Calculated properties

C4H6N4 (C2/c, No. 15) | r2SCAN+rVV10 | single-crystal elastic constant C44 3.9 GPa | single-crystal elastic constant C55 3.3 GPa | single-crystal elastic constant C66 6.3 GPa | single-crystal elastic constant C15 1.4 GPa | single-crystal elastic constant C25 1.0 GPa | single-crystal elastic constant C35 7.1 GPa
OsSe2Br12 (C2/m, No. 12) | r2SCAN+rVV10 | single-crystal elastic constant C46 -3.1 GPa
Hf2ZnP (P21/m) | r²SCAN | single-crystal elastic constant C11 264 GPa | single-crystal elastic constant C12 109 GPa | single-crystal elastic constant C13 70.2 GPa | single-crystal elastic constant C22 247 GPa | single-crystal elastic constant C23 128 GPa | single-crystal elastic constant C33 219 GPa
Zr2CoB6 (Pbam) | r²SCAN | single-crystal elastic constant C44 178 GPa | single-crystal elastic constant C55 180 GPa | single-crystal elastic constant C66 241 GPa